Calculated properties

At the ωB97X-D3(BJ) level, gaseous Ti(SiMe3)(OMe)3 (name: trimethoxo(trimethylsilyl)titanium) shows a q_Hirshfeld(Ti) of 0.50 e, a trimethylsilyl ligand Hirshfeld charge of -0.04 e and a partial charge on each coordinated methoxy group in the Hirshfeld scheme of -0.15 e.
At the ωB97X-D3(BJ) level, gaseous TiCl3(Me-amd)⁺ (doublet, cation of: trichloro(N,N'-dimethylacetamidinato)titanium) shows a q_Hirshfeld(Ti) of 0.46 e, a Hirshfeld q_min(Cl) of -0.08 e, a maximum Hirshfeld partial charge among the Cl atoms of -0.06 e, a Hirshfeld group charge of the N,N'-dimethylacetamidinate of 0.74 e, a Hirshfeld spin density on Ti of 0.00 and a least positive Hirshfeld spin population of any chlorine atom of 0.00.